According to r2SCAN+rVV10, UOBr2 in Cm, monoclinic has an exfoliation energy (E_exf) of 14.9 meV/Å², an energy per atom required to isolate a layer from the bulk of 49 meV atom⁻¹, a monolayer IP of 5.82 eV, an electron affinity of the monolayer of 5.21 eV and a net moment μ_net of the free-standing layer of 2 μB per formula unit.